Calculated properties

CaCu2Al2 intermetallic in I4/mmm, (100) slab, slab thickness = 8.3 Å by MS-B86bl (remark: doubtful: it includes the strain energy of another functional's geometry) -> surface energy per unit area 1.1 J/m2
C40 TiSi2 in P6222, (0001) surface, 8.7 Å film by LDA -> N(E) within ~0.2 eV of EF 0.482 states/eV per atom
Rh3Zn2Al intermetallic in Cmmm, (010) slab, slab thickness = 18.9 Å by PET-OMAD-S (machine-learned potential) -> surface energy per unit area 2.1 J/m2
Mg3Y3Ag2Zn intermetallic in P31m, Mg_Ag^×, supercell size: 27 atoms by PBEsol -> N(E) within ~0.4 eV of EF 0.780 states/eV per atom
W8Ru in I4/mmm by PBEsol -> lowest zone-center optical phonon frequency (negative if imaginary) 101.1 cm^-1
NiSb2O6(100) surface in P4_2/mnm, slab thickness = 4.7 Å by PBEsol -> EA 6.3 eV
cesium indium chloride Cs2InCl5 in I4mm by PET-OMat-S+D3(BJ) (machine-learned potential) -> single-crystal elastic constant C44 5.22 GPa, νH 0.319, aggregate compressional wave velocity VP 2.289 km s⁻¹, transverse sound velocity vt of the polycrystalline aggregate 1.181 km s⁻¹, ΘD (elastic) 119.0 K
La3Cu3Bi4 in I-43d, Sb substituting for Bi, 1 in 16 by PBEsol -> ΔE_sub -0.4 eV
ordered KCu2NbTe0.25Se3.75 in Cm by HSE06 -> calculated maximum gap around the Fermi energy 2.269 eV, calculated energy gap between occupied and unoccupied states 2.269 eV
MgLa2SiO6(100) surface in I4/m, slab thickness = 8.0 Å by PBEsol -> E_vac − E_VBM 6.0 eV
CdZn2SSe2 in I-4m2, H_i^×, supercell size: 30 atoms by HSE06 -> calculated maximum gap around the Fermi energy 1.316 eV, calculated energy gap between occupied and unoccupied states 0.510 eV, net spin magnetization integrated over the cell 1 Bohr magnetons, maximum site-projected spin moment 0.149 Bohr magnetons
Zr4Ru7Si6 in Im-3m, Hf substituting for Zr, 1 in 8 by HSE06 -> N(E) within ~0.4 eV of EF 0.308 states/eV per atom
barium gallium bismuth oxide Ba7GaBi2O2 in I4/mmm by optPBE-vdW (remark: doubtful: it includes the strain energy of another functional's geometry) -> enthalpy of formation -1.5 eV atom⁻¹
Fe6Co intermetallic in I4/mmm, (110) slab, slab thickness = 9.9 Å by r2SCAN -> nearest-neighbor distance averaged over all atoms 2.436 Å, film thickness t from the outermost nuclear positions 8.054 Å, shortest interatomic distance 2.381 Å
Y8PtGe3Te4 in R-3m, V_Te^× (site 2 of 2), supercell size: 32 atoms by r2SCAN -> N(E) within ~0.4 eV of EF 0.476 states/eV per atom
FeIr2Ni8 intermetallic in C2/m by MACE-MPA-0 (machine-learned potential) -> V/N 12 Å³/atom